We ran optB88-vdW on TiVW2 in Cmmm and found that its density of states N(E) averaged over approximately E$_F$ ± 0.2 eV is 1.185 states/eV per atom and its avg. Fermi velocity v$_F$ is 3.590 10⁵ m/s.

We ran rSCAN on Pt$_2$GeSi in Cm, no. 8 and found that its density of states N(E) averaged over approximately E$_F$ ± 0.2 eV is 0.300 states/eV per atom.

We ran LAK on Pb$_2$CuP$_3$ in Imm2, no. 44 and found that its density of states N(E) averaged over approximately E$_F$ ± 0.2 eV is 0.132 states/eV per atom.

We ran optB86b-vdW on InIr$_2$Sr$_2$Si in P4mm, no. 99 and found that its density of states N(E) averaged over approximately E$_F$ ± 0.2 eV is 0.506 states/eV per atom.

We ran hybrid DFT (HSE06) on AlMoB MAB phase in Cmcm, no. 63 and found that its density of states N(E) averaged over approximately E$_F$ ± 0.2 eV is 0.163 states/eV per atom.

We ran WC on HfTaAl2 in Cmmm (on the lattice of TiTaAl2) and found that its density of states N(E) averaged over approximately E$_F$ ± 0.2 eV is 0.536 states/eV per atom and its avg. Fermi velocity v$_F$ is 5.181 10⁵ m/s.

When Ga$_2$Ag$_2$STe$_3$ in P3m1, no. 156 (on the lattice of In2Ga2STe3) is calculated with BEEF-vdW, the density of states N(E) averaged over approximately E$_F$ ± 0.2 eV is 0.747 states/eV per atom.

When GaPt$_2$Ag$_4$Ge in P$\bar{6}$m2, no. 187 is calculated with WC, the density of states N(E) averaged over approximately E$_F$ ± 0.2 eV is 0.423 states/eV per atom.

When Rh$_2$CaO$_6$ in P$\bar{3}$1m, no. 162 is calculated with r2SCAN+SOC (remark: doubtful: the average over energy may be far from the value at the Fermi level itself, and can even change the other way), the density of states N(E) averaged over approximately E$_F$ ± 0.2 eV is 0.465 states/eV per atom.

We ran DFT (PBEsol) on NaRhF6 in R-3 (-2.4% biaxial strain in the (0001) plane) and found that its density of states N(E) averaged over approximately E$_F$ ± 0.2 eV is 0.902 states/eV per atom, its spin polarization near the Fermi level is -100 %, its largest local spin magnetic moment μ$_{spin}$ is 1.031 μB, its strain-induced change in total energy is 0.221 meV per atom and its average of the two in-plane principal stresses (tension taken as positive) is -0.182 GPa.

When CuWTi in P4/nmm, no. 129 (+3.6% biaxial strain in the (110) plane) is calculated with DFT (PBEsol), the density of states N(E) averaged over approximately E$_F$ ± 0.2 eV is 0.554 states/eV per atom, the direction-averaged Drude plasma frequency is 4.299 eV, the product of resistivity and electron mean free path, averaged over directions is 11.72 10⁻¹⁶ Ω m², the strain-induced change in total energy is 36.48 meV per atom and the average of the two in-plane principal stresses (tension taken as positive) is 10.53 GPa.

When RhNb$_2$Si$_2$ in P4/mbm, no. 127 is calculated with hybrid DFT (HSE06), the density of states N(E) averaged over approximately E$_F$ ± 0.2 eV is 0.459 states/eV per atom.

We ran TM on CuNb in P6$_3$/mmc, no. 194 and found that its density of states N(E) averaged over approximately E$_F$ ± 0.2 eV is 0.537 states/eV per atom and its avg. Fermi velocity v$_F$ is 3.021 10⁵ m/s.

We ran hybrid DFT (HSE06) on B1 zinc(II) selenide (+3% biaxial strain in the (001) plane, other dimensions held) and found that its density of states N(E) averaged over approximately E$_F$ ± 0.2 eV is 0.175 states/eV per atom, its avg. Fermi velocity v$_F$ is 3.716 10⁵ m/s, its strain-induced change in total energy is 17.34 meV per atom and its average of the two in-plane principal stresses (tension taken as positive) is 4.460 GPa.

When RhSb in P6$_3$/mmc, no. 194 is calculated with vdW-DF, the density of states N(E) averaged over approximately E$_F$ ± 0.2 eV is 0.607 states/eV per atom and the avg. Fermi velocity v$_F$ is 6.107 10⁵ m/s.

When Ca2Ag3La in P4/mmm (on the lattice of Ca2Mg3La) is calculated with DFT (PBEsol), the density of states N(E) averaged over approximately E$_F$ ± 0.2 eV is 0.806 states/eV per atom, the direction-averaged Drude plasma frequency is 4.093 eV, the intraband plasma energy for polarisation parallel to the basal plane is 4.159 eV, the intraband plasma energy for polarisation parallel to the c axis is 3.958 eV, the product of resistivity and electron mean free path, averaged over directions is 15.54 10⁻¹⁶ Ω m² and the ρλ perpendicular to the c-axis is 14.99 10⁻¹⁶ Ω m².

When ZnCrNb$_2$ in P4/mmm, no. 123 (on the lattice of Nb2MoZn) is calculated with DFT (r2SCAN), the density of states N(E) averaged over approximately E$_F$ ± 0.2 eV is 0.565 states/eV per atom and the avg. Fermi velocity v$_F$ is 2.964 10⁵ m/s.

When TiTa2Si2C5 in P3m1 is calculated with r2SCAN+SOC, the density of states N(E) averaged over approximately E$_F$ ± 0.2 eV is 0.325 states/eV per atom.

When Zn3Ag in P-6m2 (on the lattice of Au3Ag) is calculated with DFT (PBEsol) (remark: doubtful), the density of states N(E) averaged over approximately E$_F$ ± 0.2 eV is 0.330 states/eV per atom and the avg. Fermi velocity v$_F$ is 9.540 10⁵ m/s.

We ran HSE12 on V$_3$NbPt$_4$ in I4/mmm, no. 139 and found that its density of states N(E) averaged over approximately E$_F$ ± 0.2 eV is 0.431 states/eV per atom.

When TaSn$_2$Se$_4$Te$_2$ in C2/m, no. 12 is calculated with HSE06+D3(BJ), the density of states N(E) averaged over approximately E$_F$ ± 0.2 eV is 0.204 states/eV per atom.

We ran mTASK on Cu$_3$PtHg$_2$ in P$\bar{3}$m1, no. 164 and found that its density of states N(E) averaged over approximately E$_F$ ± 0.2 eV is 0.287 states/eV per atom.

When Al$_3$CoSc$_3$Ge$_2$ in P$\bar{6}$2m, no. 189 (+1.5% biaxial strain in the (10-10) plane, other dimensions held) is calculated with r2SCAN+rVV10, the density of states N(E) averaged over approximately E$_F$ ± 0.2 eV is 0.301 states/eV per atom, the strain-induced change in total energy is 6.365 meV per atom and the average of the two in-plane principal stresses (tension taken as positive) is 3.899 GPa.

We ran DFT (PBEsol) on full-Heusler SnRu$_2$Ti and found that its density of states N(E) averaged over approximately E$_F$ ± 0.2 eV is 0.132 states/eV per atom and its avg. Fermi velocity v$_F$ is 2.077 10⁵ m/s.

When AgPtMo$_6$ in Pm$\bar{3}$, no. 200 is calculated with DFT (PBEsol), the density of states N(E) averaged over approximately E$_F$ ± 0.2 eV is 0.877 states/eV per atom, the Hill shear modulus is 84.04 GPa, the Young's modulus (Voigt–Reuss–Hill average) is 228.2 GPa, the elastic tensor component C$_{11}$ is 486.5 GPa, the elastic tensor component C$_{12}$ is 157.0 GPa and the elastic tensor component C$_{44}$ is 51.64 GPa.

We ran r2SCAN+SOC on Al$_4$CoPtRh$_2$ in R$\bar{3}$m, no. 166 and found that its density of states N(E) averaged over approximately E$_F$ ± 0.2 eV is 0.213 states/eV per atom, its largest local spin magnetic moment μ$_{spin}$ is 1.323 μB and its largest orbital moment magnitude on any atom is 0.044 μB.

When inverse perovskite AlSc$_3$C is calculated with DFT (r2SCAN), the density of states N(E) averaged over approximately E$_F$ ± 0.2 eV is 0.132 states/eV per atom.

We ran rev-vdW-DF2 on Zr$_2$HfSe$_3$Te$_3$ in P3m1, no. 156 (at 1.5 GPa) and found that its density of states N(E) averaged over approximately E$_F$ ± 0.2 eV is 0.264 states/eV per atom.

When VMo3 in Immm is calculated with DFT (PBEsol), the density of states N(E) averaged over approximately E$_F$ ± 0.2 eV is 0.503 states/eV per atom, the avg. Fermi velocity v$_F$ is 6.697 10⁵ m/s, the Hill shear modulus is 114.2 GPa, the Young's modulus (Voigt–Reuss–Hill average) is 299.3 GPa, the direction-averaged Drude plasma frequency is 7.401 eV and the product of resistivity and electron mean free path, averaged over directions is 7.430 10⁻¹⁶ Ω m².

When TiIrRhCu in Pmmm is calculated with DFT (PBEsol), the density of states N(E) averaged over approximately E$_F$ ± 0.2 eV is 0.858 states/eV per atom, the avg. Fermi velocity v$_F$ is 2.898 10⁵ m/s, the Hill shear modulus is 108.4 GPa, the Young's modulus (Voigt–Reuss–Hill average) is 283.6 GPa, the direction-averaged Drude plasma frequency is 4.361 eV and the product of resistivity and electron mean free path, averaged over directions is 8.998 10⁻¹⁶ Ω m².

We ran r2SCAN+SOC on PtCuTiMg in F$\bar{4}$3m, no. 216 and found that its density of states N(E) averaged over approximately E$_F$ ± 0.2 eV is 0.724 states/eV per atom and its avg. Fermi velocity v$_F$ is 3.229 10⁵ m/s.

When SnZnInLa in Pmmm, no. 47 is calculated with HISS+SOC, the density of states N(E) averaged over approximately E$_F$ ± 0.2 eV is 0.393 states/eV per atom.